{"formula": "InGaZnO4 in the amorphous state", "case": "reaction Ga-O + CH3OH → Ga-OCH3 + H-O of one molecule with one Ga-O bond, for the bond with the lowest-lying transition state identified", "xc": "rev-vdW-DF2 on r²SCAN+rVV10 geometries", "remark": "barely checked against measurements; a learned potential made the glass; probably about 0.2 eV too low, to judge by coupled cluster on molecules; the search is unsure in glasses with a metal; the molecule may have easier ways to react; includes the molecule's move from another atom, where it may react more easily", "activation energy Ea from the lowest-energy pre-reaction state at the bond [eV]": 0.15}
{"formula": "H-terminated Ge(100)-(2×1) (one H per dimer atom)", "case": "etch step (*Ge)2(*GeH)GeCl + HCl(g) → (*Ge)(*GeH)GeCl2 + *GeH (HCl breaking the Ge-Ge back bond), cell area 1.28 nm²", "xc": "rev-vdW-DF2//r²SCAN+rVV10", "remark": "r2SCAN+rVV10 missed its lab check on barriers", "activation energy Ea with respect to the adsorbed reactant state [eV]": 1.42, "E(TS) − E(separated reactants) [eV]": 1.11, "back-reaction barrier [eV]": 0.98, "largest energy rise from any state to a later one on the reaction profile (overall barrier) [eV]": 1.42}
{"formula": "hydroxylated α-Al2O3(0001), with 15.3 bridging OH per nm²", "case": "reaction O-H* + WCl6 → O-WCl5* + HCl (first ligand exchange), 1.37 nm² cell", "xc": "r²SCAN+rVV10", "remark": "this method missed its lab check on barriers; a higher saddle may lie on the way; the saddle covers only a later part of the step", "E_act, referenced to the start of the path [eV]": 0.24, "ΔE‡ relative to separated reactants [eV]": -0.65}
{"formula": "a-SiO2 with 4.1 surface OH sites per nm²", "case": "etch step (*O)2SiF2 + HCl(g) + NH3(g) → (*O)SiClF2 + *OH + NH3(g) (HCl breaking the Si-O back bond, with NH3 as the proton's relay; once the site has reacted with 1 HF), 1.45 nm² slab cell, reaction at the Si with starting bonds of 1.57 and 1.58 Å to F and 1.60 and 1.61 Å to O, of which the 1.61 Å one is cleaved", "xc": "HSE06-D3(BJ)//r²SCAN+rVV10 with a ωB97M-V cluster correction", "remark": "r2SCAN+rVV10 missed its lab check on barriers; a higher saddle may lie on the way; a proton is already shared or passed in the adsorbed state; one patch of a glass that a learned potential made; one site of one small amorphous model; the saddle covers only a later part of the step; the surface is metastable, as it has a lower form", "activation energy Ea with respect to the adsorbed reactant state [eV]": 1.39, "overall energy barrier (largest increase from any state to a subsequent one, including desorption) [eV]": 1.91}
{"formula": "β-Si3N4(0001) slab capped with 6.0 NH2/nm² and 6.0 NH/nm²", "case": "etch step (*N)2(*NH)Si(OH) + H2O(g) + H2O(g) → (*N)(*NH)Si(OH)2 + *NH + H2O(g) (H2O breaking the Si-N back bond (to *N), with a second H2O as the proton's relay), cell area 1.50 nm²", "xc": "rev-vdW-DF2//r²SCAN+rVV10", "remark": "r2SCAN+rVV10 missed its lab check on barriers; a lower path may exist", "activation energy Ea with respect to the adsorbed reactant state [eV]": 2.01, "E(TS) − E(separated reactants) [eV]": 0.99, "Ea,rev (from adsorbed products) [eV]": 0.27, "overall energy barrier (largest increase from any state to a subsequent one, including desorption) [eV]": 2.05}
{"formula": "hydroxylated m-HfO2(-111) surface with 2.3 nm⁻² terminal and 2.3 nm⁻² bridging OH", "case": "reaction O-AlMe2* + H2O → O-AlMe(OH)* + CH4 (co-reactant's ligand exchange; following O-H* + AlMe3 → O-AlMe2* + CH4; the grafted Al is bonded to one O and one OH of the surface), cell area 1.31 nm²", "xc": "HSE06-D3(BJ)//r²SCAN+rVV10", "remark": "r2SCAN+rVV10 missed its lab check on barriers; a higher saddle may lie on the way; the barrier may be largely the molecule's release from another site", "reaction barrier with respect to the adsorbed initial state [eV]": 1.04, "ΔE‡ relative to separated reactants [eV]": -0.30, "activation barrier for the reverse reaction, starting from the adsorbed products [eV]": 2.18}
{"formula": "clean (110) facet of InAs", "case": "etch step *In + *AsH2 + HBr(g) → *In-Br + AsH3(g) (HBr turning AsH2 into AsH3; once the site has reacted with 2 HBr), cell area 1.57 nm²", "xc": "r²SCAN+rVV10", "remark": "not checked against measurements; a higher saddle may lie on the way; a lower path may exist; the saddle covers only a later part of the step", "activation energy Ea with respect to the adsorbed reactant state [eV]": 0.54, "E(TS) − E(separated reactants) [eV]": -0.04}
{"formula": "LiF(100) slab", "case": "ligand transfer F* + Al(CH3)2(OCH3) → OCH3* + AlF(CH3)2, which hands OCH3 to a top Li atom (originally bonded to 5 F), 1.18 nm² supercell", "xc": "r²SCAN+rVV10", "remark": "this method missed its lab check on barriers; a lower path may exist", "energy barrier from the adsorbed state [eV]": 1.41, "energy of the transition state relative to the isolated reactants [eV]": -0.16, "reverse activation barrier relative to the adsorbed products [eV]": 0.86, "overall barrier including desorption (largest rise from any state to a later one) [eV]": 1.99}
{"formula": "bare 4H-SiC(11-20)", "case": "etch step CCl4(g) → CCl3 (on 1 Si) + Cl (on 1 Si), where the CCl3 is held only through its Cl, with no bond from its C to the surface (CCl4 breaking its C-Cl bond), 1.07 nm² cell", "xc": "HSE06-D3(BJ)//r²SCAN+rVV10", "remark": "not checked against measurements", "energy barrier from the adsorbed state [eV]": 0.24, "energy of the transition state relative to the isolated reactants [eV]": -0.69, "effective activation energy Ea,eff (largest uphill climb from any state to a later one) [eV]": 0.24}
{"formula": "Si(100)-(2×1), with one H on each dimer atom", "case": "etch step (*Si)2(*SiH)Si(NH2) + HCl(g) → (*Si)2SiCl(NH2) + *SiH2 (HCl breaking the Si-Si dimer bond), 1.18 nm² cell", "xc": "rev-vdW-DF2//r²SCAN+rVV10", "remark": "r2SCAN+rVV10 missed its lab check on barriers; a higher saddle may lie on the way; a proton is already shared or passed in the adsorbed state", "activation energy Ea with respect to the adsorbed reactant state [eV]": 1.32}
{"formula": "AlN (10-10) surface, otherwise clean", "case": "reaction Ga(CH3)2* → GaCH3* + CH3* (decomposition of an adsorbed fragment; the group's CH3 moves to a surface Al atom that is three or more bonds from its site, and its Ga atom bonds to a surface N atom that is two bonds from its site) at two bonded surface atoms (Al-H and N-Ga(CH3)2), 1.23 nm² supercell", "xc": "ωB97M-V//r²SCAN+rVV10", "remark": "r2SCAN+rVV10 missed its lab check on barriers", "Ea [eV]": 0.26, "reverse barrier height Eb,rev [eV]": 0.27}
{"formula": "F-terminated m-ZrO2(-111) (18.0 F nm⁻²)", "case": "ligand transfer F* + BCl3 → Cl* + BFCl2, which hands Cl to a top Zr atom (originally bonded to 5 F and 3 O; already with 1 Cl in place of as many F), 1.33 nm² supercell", "xc": "HSE06-D3(BJ)//r²SCAN+rVV10", "remark": "r2SCAN+rVV10 missed its lab check on barriers; a lower path may exist; a surface atom is also pulled from its site; the starting surface has a lower form; the surface is metastable, as it has a lower form", "energy barrier from the adsorbed state [eV]": 0.86, "energy of the transition state relative to the isolated reactants [eV]": 0.34, "reverse activation barrier relative to the adsorbed products [eV]": 0.61, "overall barrier including desorption (largest rise from any state to a later one) [eV]": 0.86}
{"formula": "clean GaAs(001)-c(4×4)α", "case": "reaction CCl4(g) → CCl3* + Cl* (dissociative adsorption; CCl3 goes to the As atom and Cl to the Ga atom) at the two atoms of one dimer (bare Ga and bare As), the dimer is the middle one of its block, 1.28 nm² cell", "xc": "rev-vdW-DF2//r²SCAN+rVV10", "remark": "r2SCAN+rVV10 missed its lab check on barriers", "energy barrier measured from the adsorbed state [eV]": 0.34, "apparent activation energy (TS relative to the separated reactants) [eV]": -0.17, "reverse barrier height Eb,rev [eV]": 1.47, "maximum uphill energy along the reaction pathway, from any state to any later one [eV]": 0.34}
{"formula": "bare (110) face of GaP", "case": "reaction H2O(g) → OH* + H* (dissociative adsorption; OH goes to the Ga atom and H to the P atom) at two bonded surface atoms (bare Ga and bare P), cell area 1.25 nm²", "xc": "HSE06-D3(BJ)//r²SCAN+rVV10", "remark": "r2SCAN+rVV10 missed its lab check on barriers", "reaction barrier with respect to the adsorbed initial state [eV]": 1.60, "ΔE‡ relative to separated reactants [eV]": 0.56, "energy barrier in the reverse direction [eV]": 1.29}
{"formula": "Si0.5Ge0.5(100)-(2×1), with one Cl on each dimer atom", "case": "etch step (*Ge)(*Si)GeCl2 + HCl(g) → (*Ge)GeCl3 + *SiH (HCl breaking the Ge-Si back bond; once the site has reacted with 1 HCl), at the Ge that starts bonded to Cl at 2.17, Cl at 2.18, Si at 2.41 and Ge at 2.45 Å, whose 2.41 Å bond breaks, 1.22 nm² cell", "xc": "r²SCAN+rVV10", "remark": "this method missed its lab check on barriers; a lower path may exist; includes the strain of a crowded layer; one random arrangement of the alloy", "activation energy Ea with respect to the adsorbed reactant state [eV]": 1.75, "E(TS) − E(separated reactants) [eV]": 1.54, "back-reaction barrier [eV]": 1.97, "largest energy rise from any state to a later one on the reaction profile (overall barrier) [eV]": 1.75}
{"formula": "Ta3N5 in the amorphous state", "case": "reaction Ta-N + NH3 → Ta-NH2 + H-N of one molecule with one Ta-N bond, local geometry of one site picked for low-energy transition and final states: 2.2 Å bond from the attacked Ta (6 N ligands) to the leaving N (bound to 3 Ta, angles to the bond 94° and 172°)", "xc": "r²SCAN on r²SCAN+rVV10 geometries", "remark": "barely checked against measurements; a learned potential made the glass; other bonds change too; probably about 0.2 eV too low, to judge by coupled cluster on molecules; the search is unsure in glasses with a metal; next to no barrier is left with zero-point energy; the attacked bond doesn't fully break", "activation energy Ea from the lowest-energy pre-reaction state at the bond [eV]": 0.04}